Calculated properties

With transition-state theory on r2SCAN+rVV10 (no better than guessing on published processes), we obtain for the initial uptake of HfCl4 with no inhibitor on bare Ru(10-10) versus amorphous SiO2 with 4.1 OH per nm² (precursor at 10 Pa) (remark: this method missed its lab check on sticking probabilities; first steps on ideal surfaces, not a film's selectivity; one patch of a glass that a learned potential made; the slab has a lower form; this approach missed its lab check on selectivity; uptake on Ru(10-10) may be too high) a log10 of the ratio of the uptake rate on Ru(10-10) to that on SiO2 at 150 °C of 0.0, a log10 of the ratio of the uptake rate on Ru(10-10) to that on SiO2 at 250 °C of 0.0 and a log10 of the ratio of the uptake rate on Ru(10-10) to that on SiO2 at 350 °C of 0.0.